First-principles data

Compound & Case & Theory & Remark & Smallest bonded Hf–O distance [Å] & Largest bond length d(Hf–O) [Å] & Length of the Hf-F bond to the adsorbed species [Å] \\
\hline
OH-terminated amorphous HfO$_{2}$ (6.7 OH nm⁻²) & surface Hf atom (bonded to 6 O, and to F of the adsorbate; 3.1 Å below the adsorbate-free surface's top heavy atom) beside reacted ClF3 (split into ClF (with no bond to the surface) and 2 × F (on Hf)), surface concentration Γ = 0.84 nm⁻² & r2SCAN+rVV10 & one small patch, and a learned potential made the glass; other products may be lower & 2.06 & 2.33 & 2.05 \\